First-principles data

compound, functional, remark, electronic reaction energy [eV], reaction free energy with each gas at 1 bar (200 °C) [eV], reaction free energy with each gas at 1 bar (300 °C) [eV], reaction free energy with each gas at 1 bar (400 °C) [eV]
reaction Mo(N(CH3)2)4(g) + 2 CH3CH(CH3)OH(g) → Mo(s) + 2 CH3C(CH3)O(g) + 4 HN(CH3)2(g), rev-vdW-DF2, "this method missed its lab check, putting depositions too far uphill", -0.17, -2.67, -3.16, -3.65